First-principles data

crystal; symmetry; theory; result
PdAg2Bi; F-43m; r2SCAN; "free-carrier plasma energy without interband screening 5.19 eV; energy of the lowest plasmon mode 10.98 eV; plasmonic quality factor −ε1/ε2 at 633 nm 0.22; absorptance averaged over the solar spectrum in the opaque limit 39 %; T_vis of a 10 nm film 22 %; average interband ε₂ between 800 and 2500 nm 29"
hexagonal LaNi₂Al₉; P6/mmm, #191; r2SCAN; "first-neighbor distance r(Ni–Al) 2.26 angstrom; first-neighbor distance r(La–Al) 3.47 angstrom"
Ti4O5; I4/m; r2SCAN+U; "EFG tensor eigenvalue Vzz for Ti -4.85 ×10²¹ V/m²; η of the EFG at Ti 0.70; Ti quadrupolar coupling magnitude 29.0 MHz; highest nuclear quadrupole resonance frequency of titanium 5.89 MHz"
monoclinic MgInSn; P2/m, #10; r2SCAN; "ε′(633 nm) -33; imaginary permittivity ε″ at 633 nm 15"
hexagonal ZrNb₆Sn₆; P6/mmm, #191; r2SCAN; "n(Zr 4d) per atom summed over filled states 3.0; centre of gravity of the occupied Zr 4d states with respect to the Fermi energy -1.90 eV; n(Nb 4d) per atom summed over filled states 4.3; centre of gravity of the occupied Nb 4d states with respect to the Fermi energy -2.34 eV; n(Sn 5s) per atom summed over filled states 1.3; centre of gravity of the occupied Sn 5s states with respect to the Fermi energy -7.96 eV"
tetragonal Hf₄Co₃Ru; I4/mmm, #139; r2SCAN; "volume-normalised absorption cross-section of a small spherical particle in water over 400–700 nm 9.8 μm²/μm³; volume-normalised absorption cross-section of a small spherical particle in water over 700–1350 nm 7.3 μm²/μm³"
monoclinic KCrSnS₄; Pm, #6; r2SCAN; cell volume per atom 24.6 Å3/atom
orthorhombic CrPt₆Cu₅; Immm, #71; r2SCAN; "⟨q_Bader⟩(Cr) 1.18 e; ⟨q_Bader⟩(Pt) -0.51 e; ⟨q_Bader⟩(Cu) 0.38 e"
orthorhombic SrAgScTe₃; Pnma, #62; r2SCAN+rVV10; "n(Ag 4d) per atom summed over filled states 9.9; barycentre of the filled part of the Ag 4d band referenced to the valence band edge Ev -4.62 eV; n(Sc 3d) per atom summed over filled states 1.7; barycentre of the filled part of the Sc 3d band referenced to the valence band edge Ev -2.49 eV; n(Te 5s) per atom summed over filled states 1.8; barycentre of the filled part of the Te 5s band referenced to the valence band edge Ev -11.08 eV"
hexagonal Mg₃RuAg₂In₃; P6̄2m, #189; r2SCAN; "⟨V_Bader⟩(Mg) 6.8 Å³; ⟨V_Bader⟩(Ru) 24.2 Å³; ⟨V_Bader⟩(Ag) 28.8 Å³; ⟨V_Bader⟩(In) 24.4 Å³"
orthorhombic VRh₂Ir; Ama2, #40; r2SCAN; cell volume per atom 13.5 Å3/atom
Cs3KSb2O5; Cm; r2SCAN+rVV10; cell volume per atom 25.2 Å3/atom
TiGaGe; Cmcm; r2SCAN; "reflectance dip wavelength 440 nm; reflectance at the dip 51 %"
Ca2Mg5As3N2; I4/mmm; r2SCAN; "⟨q_Bader⟩(Ca) 1.42 e; ⟨q_Bader⟩(Mg) 1.66 e; ⟨q_Bader⟩(As) -2.12 e; ⟨q_Bader⟩(N) -2.39 e"
orthorhombic Y₂PtGe₆; Cmce, #64; r2SCAN; bandgap calculated with spin–orbit coupling (SOC) 0.00 eV
YAuSnTe3; Cmcm; r2SCAN+rVV10; "⟨q_Bader⟩(Y) 1.83 e; ⟨q_Bader⟩(Au) -0.50 e; ⟨q_Bader⟩(Sn) 0.80 e; ⟨q_Bader⟩(Te) -0.71 e"
ThNiAl; P-62m; r2SCAN; "interband contribution to ε2 at 3 eV 17; interband contribution to ε2 at 5 eV 8.9"
rhombohedral Cs₂SrCu₂H₆; R3̄m, #166; r2SCAN shifted to the HSE06 gap; "index of refraction at 589 nm for light polarized perpendicular to the c-axis 2.00; nc(589 nm) 1.97"
B2 TiBe; -; r2SCAN; "G 82.9 GPa; E-modulus 205 GPa; Poisson's ratio (μ) 0.24; density 3.76 g/cm^3; bulk modulus 130 GPa; A^U 1.2"
orthorhombic Y₅In₂Si; Pbam, #55; r2SCAN; "reflectivity (450 nm) 42 %; reflectivity (550 nm) 46 %; reflectivity (633 nm) 52 %; reflectivity (650 nm) 53 %"
monoclinic AcNBr; C2/m, #12; r2SCAN+rVV10; "convex hull distance ΔE_hull 83 meV per atom; E_coh per atom 5.11 eV atom⁻¹; density 6.97 g/cm^3; heat of formation with spin-orbit effects included -1.730 eV atom⁻¹"
monoclinic Ca₂CrTaO₆; P2₁/c, #14; r2SCAN+U; "Cr quadrupolar coupling magnitude 1.11 MHz; highest nuclear quadrupole resonance frequency of chromium 0.570 MHz; EFG tensor eigenvalue Vzz for Ta -3.43 ×10²¹ V/m²; η of the EFG at Ta 0.64; Ta quadrupolar coupling magnitude 263 MHz; highest nuclear quadrupole resonance frequency of tantalum 53.9 MHz"
monoclinic Na₄LiReO₆; C2/m, #12; r2SCAN; "hole mass along an axis tilted 6° from [101] 2.9 m_0; hole mass along an axis tilted 5° from [101̄] 6.9 m_0; hole effective mass along the b axis 42 m_0"
Ag2Pd3Te8; C2/m; r2SCAN+rVV10; "Drude plasma frequency 2.77 eV; Fermi velocity vF (rms) 4.26 ×10⁵ m/s; product of electrical resistivity ρ and carrier mean free path λ 28.7 ×10⁻¹⁶ Ω m²; ħω_p,min 2.29 eV; highest plasma frequency ωp in any direction 3.04 eV; ρλ product along the best axis 25.0 ×10⁻¹⁶ Ω m²"
tetragonal Rh₂MnGe; P4/mmm, #123; r2SCAN; "m(Rh) 0.43 Bohr magnetons; m(Mn) 3.97 Bohr magnetons; m(Ge) -0.03 Bohr magnetons"
triclinic Ca₄Al₂(CO₃)(OH)₁₂·5H₂O; P1, #1; HSE06; "computed smallest valence-to-conduction band separation at the same k-point 6.52 eV; bandgap calculated with spin–orbit coupling (SOC) 6.50 eV"
tetragonal Cs₃Pa₂O₅F₂; I4/mmm, #139; r2SCAN; bandgap calculated with spin–orbit coupling (SOC) 0.00 eV
Heusler Ru2MnSi; Fm-3m; r2SCAN; "L* 77; colour parameter a* 0.00; colour coordinate b* 0.00; CIELAB chroma C* 0.00"
CmTe2; P4/nmm; r2SCAN+rVV10; enthalpy of formation -1.34 eV atom⁻¹
orthorhombic ScPtGaGe; Amm2, #38; r2SCAN; "ε′(633 nm) 1.2; imaginary permittivity ε″ at 633 nm 24"
Mg2Pd4Ga3; C2/m; r2SCAN; "second-order elastic constant C11 175 GPa; second-order elastic constant C12 86.2 GPa; second-order elastic constant C13 59.8 GPa; second-order elastic constant C22 197 GPa; second-order elastic constant C23 83.4 GPa; second-order elastic constant C33 158 GPa"
hexagonal Hf₃Co₂Zn₃; P6̄2m, #189; r2SCAN; average interband ε₂ between 800 and 2500 nm 45